Calculations on an atomically thin sheet of Sb4Se3Te3 in P2/m (1 layer) with r2SCAN+rVV10 yield a mean distance to the nearest neighbour of 2.866 Å, a height between the outermost atoms of 7.597 Å, a lattice constant a of 4.142 Å and a lattice constant b of 7.126 Å.

Calculations on the (0001) surface of Nb2Mn in P-3m1 (11.4 Å film) with DFT (PBE) (remark: doubtful) yield a mean distance to the nearest neighbour of 2.637 Å, a distance between the film's outermost nuclei of 10.04 Å and a shortest distance between two atoms of 2.591 Å.

With DFT (PBE), we obtain for the (11-20) surface of Fe2SeTe in P-6m2 (8.0 Å film) a mean distance to the nearest neighbour of 2.532 Å, a distance between the film's outermost nuclei of 8.805 Å and a shortest distance between two atoms of 2.468 Å.

Calculations on the (11-20) surface of CuGaTe2 in R-3m (4.0 Å film) with DFT (PBE) yield a mean distance to the nearest neighbour of 2.471 Å, a distance between the film's outermost nuclei of 3.405 Å and a shortest distance between two atoms of 2.409 Å.

With DFT (PBEsol), we obtain for a (001) film of HfC (about 12 Å thick, with W for the outermost Hf) a mean distance to the nearest neighbour of 2.160 Å, a height between the outermost atoms of 9.086 Å and a distance from a replaced site to the nearest atom of the rest of the film of 1.989 Å.

Calculations on the (110) surface of RuCuAl2 in P4/mmm (6.5 Å film) with DFT (PBE) yield a mean distance to the nearest neighbour of 2.578 Å, a distance between the film's outermost nuclei of 4.394 Å and a shortest distance between two atoms of 2.539 Å.

Calculations on the (11-20) surface of greenockite (cadmium monosulfide) (10.3 Å film) with DFT (PBEsol) yield a mean distance to the nearest neighbour of 2.484 Å, a distance between the film's outermost nuclei of 8.554 Å and a shortest distance between two atoms of 2.438 Å.

Calculations on the (010) surface of MgZnO2 in Pmc21 (5.6 Å film) with DFT (PBEsol) yield a mean distance to the nearest neighbour of 1.891 Å, a distance between the film's outermost nuclei of 3.739 Å and a shortest distance between two atoms of 1.886 Å.

With DFT (PBE), we obtain for the (010) surface of WNb in Cmmm (18.2 Å film) a mean distance to the nearest neighbour of 2.768 Å, a distance between the film's outermost nuclei of 16.03 Å and a shortest distance between two atoms of 2.685 Å.

With DFT (PBE), we obtain for the (101) surface of CuAl2-type Ta2Ni (7.7 Å film) a mean distance to the nearest neighbour of 2.536 Å, a distance between the film's outermost nuclei of 6.043 Å and a shortest distance between two atoms of 2.417 Å.

Calculations on the (010) surface of MnP-type chromium(III) phosphide (7.5 Å film) with DFT (PBEsol) (remark: doubtful) yield a mean distance to the nearest neighbour of 2.237 Å, a distance between the film's outermost nuclei of 6.026 Å and a shortest distance between two atoms of 2.183 Å.

With r2SCAN meta-GGA, we obtain for the (11-20) surface of LiMoC2 in R-3m (6.1 Å film) a mean distance to the nearest neighbour of 1.974 Å, a distance between the film's outermost nuclei of 4.808 Å and a shortest distance between two atoms of 1.874 Å.